Computed values

Cu$_4$MnHgGe$_2$Te$_8$ [No. 38] by DFT-r2SCAN => average distance between Mn and its 4 nearest neighbours 2.752 angstrom
Ca3Pt2Ge3 [P21/m], neutral C interstitial, 32-atom cell, from the pure elements by DFT-HSE06 (remark: doubtful: it includes the strain energy of another functional's geometry) => E$_{form}$ 2.94 eV
NbWSiC$_3$ [No. 8] by BEEF-vdW => density of states within about 0.4 eV of the Fermi energy 0.420 states/eV per atom
Cd$_2$Zn$_2$S$_3$Se [No. 38], sulfur-site phosphorus (PS) (site 2 of 2), 1 out of 12 by DFT (LDA) (remark: doubtful: it includes the strain energy of another functional's geometry) => substitutional energy 2.39 eV